First-principles data

When Fe₂BiO [No. 141] is calculated with r2SCAN meta-GGA, the mean ε2 of the transitions between bands from 800 to 2500 nm is 33.5, the mean absorption of a small sphere in water from 700 to 1350 nm is 4.4 μm² per μm³ and the mean absorption of a small sphere in water from 400 to 700 nm is 14.3 μm² per μm³.
When Y₈CuP₅S₃ [No. 194] is calculated with r2SCAN meta-GGA, the mean ε2 of the transitions between bands from 800 to 2500 nm is 9.2, the mean absorption of a small sphere in water from 700 to 1350 nm is 18.0 μm² per μm³ and the mean absorption of a small sphere in water from 400 to 700 nm is 16.0 μm² per μm³.